First-principles data

freestanding (111)-oriented ZrO$_{2}$ thin film 6 cation layers thick, cut from the ferroelectric orthorhombic Pca2_1 phase, polar axis c, with 1 × (OH⁻ added on the positive face and H⁺ added on the negative face), doped with 2 N for O and 1 O vacancy per 46 Å² cell, dopants in the outermost cation layer at the polarization's positive face | r2SCAN+rVV10 (remark: not checked against measurements; includes a lasting rearrangement of the host) | distance from the O vacancy to the nearest N atom: 3.18 Å | N–N nearest-neighbour separation: 2.86 Å | shortest distance from O vacancy to N: 2.92 Å | mean per-bond change in bond vector at large distances from the dopants: 0.00 Å
S substituting for Mo at the coincidence interface of tetragonal MoSi2(110) with N-terminated WC-type TaN(0001), substituting on the most open Mo site, one solute atom per 0.71 nm², matched at 4:9 surface cells, rotated by 0.1°, TaN strained by 2.8% and 2.5% | r²SCAN (remark: not checked against measurements; an idealized interface, with no sites tried inside the TaN; the solute relaxes over 1 Å off that site) | segregation energy from substitutional solution in the MoSi$_{2}$ bulk (negative when the solute is bound): -3.95 eV